First-principles data

HSE06 ΔSCF on r2SCAN geometries run on amorphous InGaZnO₄ quenched at 3 K/ps, Ga atom (with a share of the trapped electrons; neighbours O at 1.85, 2.04 and 2.09 Å; nearest metal Zn at 2.61 Å; 1.56 Å from the defect) at an O vacancy holding one H (charge -1; as H on metal; the missing O was bonded to 2 Ga and 1 Zn; nearest metals Ga at 1.6 Å, Zn at 1.7 Å, Ga at 2.1 Å, Ga at 3.1 Å and Zn at 3.5 Å) (remark: not checked against measurements; a learned potential made the glass; it may ionize in a larger cell; metals trap two of the electrons, and in HSE06 such forms are almost never as stable as charge +1; without the cell's charged background, about 0.2 eV higher per unit of positive charge) finished: Ga 2p BE shift vs. mean Ga BE of the defect-free film = -0.60 eV